MnRh6Sn (P4/mmm, No. 123) was studied in DFT-r2SCAN, where its formation energy equals -0.23 eV/atom.
Sr2CePaN4 (P2/m, No. 10) was studied in DFT-r2SCAN, where its formation energy equals -1.53 eV/atom.
SnSb2Te4 (Cmcm, No. 63) was studied in r2SCAN+rVV10, where its formation energy equals -0.12 eV/atom. As measured, SnSb2Te4 (R-3m) has a formation enthalpy of -140.4 kJ/mol (298 K, EMF).
Rb3PbNp2O9 (P-3m1, No. 164) was studied in r2SCAN+U, where its formation energy equals -2.42 eV/atom.